Computed values

Na3AgS2 (Ibam, no. 72); DFT-r2SCAN; Na-projected mean phonon frequency: 167 cm-1; Ag-projected mean phonon frequency: 83 cm-1; S-projected mean phonon frequency: 209 cm-1
YVS3 (Pnma); DFT-r2SCAN; Y-projected mean phonon frequency: 132 cm-1; V-projected mean phonon frequency: 200 cm-1; S-projected mean phonon frequency: 245 cm-1